Calculations on AsIn₄P₃ [Cm] (ε_biax = -1% in the (010) plane) with GGA-PBEsol yield a longest distance from In to its first shell of neighbours of 2.611 Å and a strain normal to the (010) plane of 0.738 %.
Calculations on InAlPSb [Pmm2] (+0.75% biaxial strain in the (010) plane) with r²SCAN yield a longest distance from In to its first shell of neighbours of 2.780 Å and a strain normal to the (010) plane of -0.464 %.
Calculations on In2B3N5 [Fmm2] (at 1 GPa) with rev-vdW-DF2 yield a longest distance from In to its first shell of neighbours of 2.062 Å and a change in volume of -2.231 %.
Calculations on BiCu₃InNi₃ [Pm] (ε_biax = +1% in the (001) plane) with GGA-PBEsol yield a longest distance from In to its first shell of neighbours of 2.854 Å and a strain normal to the (001) plane of -1.016 %.
Calculations on AsB₂In₂P₃ [Pmm2] (ε_biax = +1.5% in the (100) plane) with GGA-PBEsol yield a longest distance from In to its first shell of neighbours of 2.596 Å and a strain normal to the (100) plane of -1.665 %.
Calculations on CuIn5S4Se4 [Cmm2] with r²SCAN yield a longest distance from In to its first shell of neighbours of 2.658 Å.
With GGA-PBE, we obtain for AlIn₃N₆Sc₂ [P1] (P = 2.5 GPa) a longest distance from In to its first shell of neighbours of 2.207 Å and a change in volume of -1.749 %.
With PBE+D3(BJ), we obtain for AlInSe₂ [Cm] (uniaxial [100] strain of +2%) a longest distance from In to its first shell of neighbours of 2.780 Å and a mean transverse strain of -1.579 %.